HSE06 + SOC run on ZnBeTe2 (space group Pmn21), electrons finished: max. power factor/τ (T = 300 K) = 12 ×10¹⁰ W/(m K² s), max. power factor/τ (T = 600 K) = 46 ×10¹⁰ W/(m K² s), max. power factor/τ (T = 900 K) = 92 ×10¹⁰ W/(m K² s)
HSE06 + SOC run on BaCa(SO4)2 (space group P-3m1), electrons finished: max. power factor/τ (T = 300 K) = 3.3 ×10¹⁰ W/(m K² s), max. power factor/τ (T = 600 K) = 9.2 ×10¹⁰ W/(m K² s), max. power factor/τ (T = 900 K) = 16 ×10¹⁰ W/(m K² s)
r2SCAN + SOC run on Al₃BN₄ (space group Cm), mobile electrons finished: maximum S²σ/τ at 300 K for abs(S) ≥ 100 μV/K = 3.5 ×10¹⁰ W/(m K² s), maximum S²σ/τ at 600 K for abs(S) ≥ 100 μV/K = 23 ×10¹⁰ W/(m K² s)
HSE06 + SOC run on Zn2Ge2AsP3 (space group C2), holes finished: maximum S²σ/τ at 300 K for abs(S) ≥ 100 μV/K = 9.9 ×10¹⁰ W/(m K² s)